First-principles data

| crystal | symmetry | system | functional | V/N [Å3/atom] |
|---|---|---|---|---|
| HfPtNiZn | F-43m | under biaxial strain of +1% in the (111) plane | HSE | 15.4 |